DFT results

Crystal & Symmetry & Case & Method & Remark & Result \\
\hline
β-CdP₂ & - & - & an optimally tuned hybrid (PBE-based, with a spin-orbit correction) & - & calculated excess of the least direct gap over the band gap, by the optimally tuned hybrid 0.17 eV \\
Ta₂W₄Mo₃ & P4/nmm & isolated Cu solute atom & r²SCAN & - & heat of solution of Cu 1.86 eV; heat of solution of Cu at saturation 1.86 eV; change of volume by one atom of Cu -2.2 Å³; excess of the heat at saturation over that from the element 0.00 eV \\
InP₃ (0001) surface & R3̄m & - & RPBE & - & adsorption energy of C by RPBE 4.01 eV \\
Lu₂YC & P3m1 & - & r2SCAN+D4 & the magnetic order is undecided & net moment 0.0 μB per atom \\
Ta₁₄NbSn & Cmmm & - & r²SCAN & - & volume 18 Å³ per atom \\
SrInSnBr₅ & P2₁/c & - & HSE06 & - & calculated least direct gap 3.61 eV; calculated band gap with spin-orbit coupling 3.50 eV \\
CaBeI₄ (102̄) surface & P2₁/c & - & r2SCAN+rVV10 & - & surface energy 0.2 J/m² \\
Sr2PdO3 & Immm & (001) surface & r²SCAN & - & ionization potential 3.0 eV \\